Computed values

At the rVV10 level, ordered Sn₁.₅Si₀.₅C (P3m1, No. 156) (at 8 GPa) shows a lattice constant a of 3.216 Å, a c lattice constant of 11.84 Å, a D_calc of 6.391 g/cm3, a mean nearest-neighbour (NN) spacing of 2.116 Å, a shortest center-to-vertex distance in the Si coordination polyhedron of 1.988 Å and a maximum first-shell Si–neighbour separation r_max of 1.988 Å. At the PBE level, TiSnS4 (Imma) (-1% uniaxial strain along [001]) shows a lattice constant a of 6.994 Å, a lattice parameter b of 7.464 Å, a c lattice constant of 10.28 Å, a D_calc of 3.648 g/cm3, a mean nearest-neighbour (NN) spacing of 2.480 Å and a shortest center-to-vertex distance in the Sn coordination polyhedron of 2.576 Å. According to r²SCAN, Sn3Ge4Si3 (Cm) (-2% biaxial strain in the (001) plane) has a lattice constant a of 13.48 Å, a lattice parameter b of 4.047 Å, a c lattice constant of 10.15 Å, a D_calc of 4.975 g/cm3, a mean nearest-neighbour (NN) spacing of 2.456 Å and a shortest center-to-vertex distance in the Sn coordination polyhedron of 2.543 Å. At the PBE level, lanthanum scandium aluminum oxide (LaScAl₂O₆) (P4/mmm, No. 123) shows a lattice constant a of 3.727 Å, a c lattice constant of 7.445 Å, a D_calc of 5.361 g/cm3 and a mean nearest-neighbour (NN) spacing of 1.998 Å.